DFT results

crystal & space group & case & method & remark & result \\
\hline
Cu Σ5 (001) twist GB (fcc) with Y & - & one impurity atom per 0.64 nm² & r2SCAN meta-GGA & this method missed its lab check & solute binding energy at the most stable site relative to a substitutional site in bulk Cu, negative if bound -1.32 eV \\
C & Fd-3m & Mg on C's site next to S on C's site, charge -1, spin 1/2, about Cs symmetry & PBEsol on HSE06 geometries & this charge is never the stable one; probably depends on the cell's size & sum of C atomic spin populations 0.83 electrons; sum of Mg atomic spin populations 0.00 electrons; sum of S atomic spin populations 0.17 electrons \\
TiC & Fm-3m & cleavage on the (210) plane, cut between atomic planes 0.97 Å apart, with Ti and C outermost on both sides & r2SCAN+rVV10 on r2SCAN geometries & not checked against measurements; may depend on the slab's thickness & relaxed cleavage energy (sum over both faces, 1×1 cell) 6.29 J m⁻² \\
Nb$_2$O$_5$ in the amorphous state & - & reaction Nb-O + NH3 → Nb-NH2 + H-O of one molecule with one Nb-O bond, arithmetic mean across 3 typical bonds & r2SCAN+rVV10 & this method missed its lab check on reaction energies; a learned potential made the glass; the search is unsure in glasses with a metal; at some sites the attacked bond doesn't fully break & reaction energy ΔE referenced to the isolated molecule and the bare glass, negative if favorable 0.29 eV \\
aqueous-phase [Hg(C$_2$H$_8$N$_2$)(OH)(H$_2$O)]+ & - & distorted seesaw, singlet, ligand bound by 2 amine N; ligand, in any protonation state: ethylenediamine & ωB97M-V/SMD//B3LYP-D4 with no outer waters & - & Hg IAO atomic charge 1.34 e; intrinsic atomic orbital charge on the ethylenediamine ligand 0.32 e; intrinsic atomic orbital (IAO) charge of the aqua ligand 0.02 e; q$_{IAO}$(OH ligand) -0.67 e; IAO charge on the most positive H 0.419 e \\
Nb & Im-3m & Cr on Nb's site at the top of the slip by 1/2[1-11] on (110) & RPBE on r2SCAN geometries & not checked against measurements; this method finds another magnetic state & segregation energy at the site closest to the fault plane (negative = bound) 0.047 eV; minimum segregation energy among sites near the fault, negative if attractive -0.006 eV \\
Al2 As1 Sb1 & No. 115 & point defect P$_{\mathrm{As}}$, alloy with an ordered atomic arrangement & r2SCAN+rVV10 & - & Q$_{Bader}$(P), q = 0 -2.17 e \\
gas-phase ion-pair formation e⁻ + Ti(NMe2)(OH)3 → Ti(OH)3⁻ + NMe2⁺ (rearranged) + e⁻ & - & - & ωB97M-V//ωB97X-D3(BJ) & not checked against measurements & thermodynamic threshold energy at 0 K 8.43 eV \\
bare β-Si3N4(0001) & - & reaction SiCl3* → SiCl2* + Cl* (further dissociation; following Si2Cl6 → SiCl3* + SiCl3*; the grafted Si is bonded to one N of the surface; SiCl3 = trichlorosilyl), 1.50 nm² cell & HSE06-D3(BJ)//r2SCAN+rVV10 & not checked against measurements; the starting surface has a lower form & energy barrier 0.60 eV \\
O vacancy with 2 N in place of 2 O beside it near the interface of amorphous Al2O3 on bixbyite In2O3(001) & - & located in bixbyite-type In$_2$O$_3$ at a distance of 0.0 Å from interface 1 & HSE06 hybrid DFT & one site in one model; a metastable level; involves a charge at which two N have bonded as N2 or its anion; includes a wider rearrangement of the stack; this method missed its lab check & (+6/+5) charge-transition level measured from the valence-band top of bixbyite In$_2$O$_3$ 1.54 eV; (+5/+4) charge-transition level measured from the valence-band top of bixbyite In$_2$O$_3$ 0.82 eV \\
4H-SiC & - & nearest-neighbor Al$_{\mathrm{Si}}$–O$_{\mathrm{C}}$ pair, 4H polytype, charge +1, on the Si site with 4 C at 1.88 to 1.89 Å and the C site with 4 Si at 1.88 to 1.90 Å, atom: C with 3 Si at 1.84 to 1.87 Å and 1 Al at 1.94 Å, 1.9 Å from the defect & HSE06 ΔSCF on r2SCAN geometries & such values missed their lab check & carbon 1s core-electron binding energy minus its value at the same site in the defect-free lattice -0.19 eV; C 1s core-level shift with respect to the site-averaged pristine bulk value -0.21 eV \\
m-ZrO$_2$ & - & nearest-neighbor F$_{\mathrm{O}}$–Mg$_{\mathrm{Zr}}$ pair, defect charge -1, O site with CN = 3, host d(O–Zr) = 2.05–2.16 Å & r2SCAN meta-GGA & such values missed their lab check, which had only other elements & initial-state chemical shift of the zirconium 3d binding energy for one atom 2.9 Å from the centre of the defect, referenced to the perfect lattice -0.06 eV; initial-state chemical shift of the zirconium 3d binding energy for one atom 3.1 Å from the centre of the defect, referenced to the perfect lattice 0.11 eV; initial-state chemical shift of the zirconium 3d binding energy for one atom 3.4 Å from the centre of the defect, referenced to the perfect lattice -0.35 eV; initial-state chemical shift of the zirconium 3d binding energy for one atom 4.0 Å from the centre of the defect, referenced to the perfect lattice -0.38 eV \\
antiferrodistortive SrTiO$_3$ & - & point defect Os$_{\mathrm{Ti}}$, charge -1, spin 1/2, about C4h symmetry, nucleus: Ti with 6 O at 1.85 to 2.02 Å, 3.87 Å from the atom with the most spin, mean of 2 alike & DD-PBE0 on HSE06 geometries & not checked against measurements; some of the distortion may be the host's own & ⁴⁷Ti quadrupolar coupling constant -11.7 MHz \\
O-vacancy defect in an a-Ga-Zn-O film composition of Ga:Zn = 1:5 (atomic) & - & structure 6, 150 atoms per cell & r2SCAN + transition-state theory & a learned potential made the glass; not checked against measurements; corrected for the glass's own relaxation & log10 diffusion coefficient (cm²/s) of the defect with charge +2 at T = 100 °C -20.7; log10 diffusion coefficient (cm²/s) of the defect with charge +2 at T = 200 °C -16.1; log10 diffusion coefficient (cm²/s) of the defect with charge +2 at T = 300 °C -13.1; log10 diffusion coefficient (cm²/s) of the defect with charge +2 at T = 400 °C -11.2 \\
amorphous phase of In-Ga-Zn-O with 5:1:3 cation stoichiometry & - & Zn atom (bonded to 4 O; 3.28 Å from the defect) at an O vacancy with one H 2.4 Å away (charge -1; as H on metal; the missing O was bonded to 2 In, 1 Ga and 1 Zn; the metals nearest to the vacant site are In at 1.5 Å, In at 1.8 Å, Zn at 2.6 Å, Ga at 2.9 Å and Zn at 3.7 Å) & r2SCAN meta-GGA & such values missed their lab check; a learned potential made the glass; it may ionize in a larger cell; metals trap two of the electrons, and in HSE06 such forms are almost never as stable as charge +1; the sign means little, as η is near 1 & ⁶⁷Zn C_Q 10.5 MHz; electric-field-gradient (EFG) asymmetry η 0.94 \\
SiH3CH3 adsorbed on Co/Si-terminated CoSi(100) precovered with 2.6 acac per nm² & - & 1.56 nm² cell, acac: acetylacetonate & optB88-vdW//rev-vdW-DF2 & the same calculation in rev-vdW-DF2 missed its lab check on clean surfaces & E$_{ads}$ (negative if bound) -0.47 eV \\